Calculated properties

At the PBEsol on r2SCAN geometries level, Bi dissolved in orthorhombic titanium disilicide [#70] (rich limits set by the pure elements or spontaneous vacancies, ignoring other compounds) (remark: the same calculation in r2SCAN missed its lab check) shows a Ti-rich equilibrium activation enthalpy of diffusion via V_Si, with its most stable site as the zero of energy of 2.42 eV and an activation energy for Si-vacancy-mediated diffusion at equilibrium under Si-rich conditions, referenced to the most stable site of 3.43 eV.